Task: estimate the r²SCAN result for interstitial Sc in Ni3Si2 (Cmcm) (remark: with the framework broken).
Answer: binding energy (BE) of one additional Sc atom -0.11 eV